[PBE0-D3(BJ)] gaseous [Zr(OH)4]2: total dipole moment = 1.21 D, energy of the highest occupied molecular orbital = -8.33 eV, calculated energy difference between the LUMO and the HOMO = 7.79 eV, vibrational zero-point energy = 271.3 kJ/mol, standard-state entropy at 298 K = 594 J/(mol K), harmonic IR peak position of the most intense band = 283 cm⁻¹
[ωB97M-V//ωB97X-D3(BJ)] the gas-phase dissociative ionization e⁻ + GaH → Ga⁺ + H + 2 e⁻ (remark: not checked against measurements): E_th (thermochemical, 0 K) = 8.71 eV